Task: estimate the r²SCAN+D3(BJ) result for oxygen replacing fluorine (O_F) (site 3 of 3) in monoclinic VB₂F₈ (C2/m, no. 12) (12.5% O substitution).
Answer: a-axis length 9.346 Å, lattice constant b 6.097 Å, c 4.599 Å, average distance from the dopant site to its nearest neighbor 1.413 Å and volume change per atom -0.860 %

Q: What does HSE06+D3(BJ) give for triclinic H₆CdI₂C₂N₂O₂ (P1̄, no. 2)?
A: The theoretical largest E_g near the Fermi energy is 4.026 eV and the theoretical energy gap between occupied and unoccupied states is 4.026 eV.